compound; space group; method; reflectance (450 nm) [%]; reflectance (550 nm) [%]; reflectance (633 nm) [%]; reflectance (650 nm) [%]
orthorhombic ScRh6Al5; Cmmm, #65; r2SCAN meta-GGA; 44; 45; 48; 48